Simulation summary

Compound	Space group	System	Method	Result
hexagonal NbMgB$_{4}$	P6/mmm	spin-orbit: if heavy	DFT (r2SCAN)	logarithmic mean energy of the phonons that couple 44.1 meV; London penetration depth without defects in r2SCAN, with any correction for spin-orbit coupling 45 nm; coherence length without defects in r2SCAN, with any correction for spin-orbit coupling 90 nm; spread of the superconducting gap over the Fermi surface in r2SCAN, with any correction for spin-orbit coupling 37 %; product of λ and the phonons' mean square energy in r2SCAN, with any correction for spin-orbit coupling 1895 meV²
CuNi3O4	I4/mcm	-	r²SCAN+U+rVV10	bulk modulus 209 GPa